We ran DFT (r2SCAN) on Cr on Zr's site in HfZrO4 (space group Cmmm) and found that its Bader charge on Cr for defect charge state q = +2 is 2.31 e, its Bader charge on Cr for defect charge state q = +1 is 2.21 e, its Bader charge on Cr for defect charge state q = 0 is 2.11 e, its Bader charge on Cr for defect charge state q = -1 is 1.91 e and its Bader charge on Cr for defect charge state q = -2 is 1.62 e.
We ran r2SCAN+rVV10 on Cr incorporated on the Cd sublattice (Cr_Cd) in cadmium telluride and found that its Bader charge on Cr for defect charge state q = +1 is 1.02 e, its Bader charge on Cr for defect charge state q = 0 is 0.94 e and its Bader charge on Cr for defect charge state q = -1 is 0.72 e.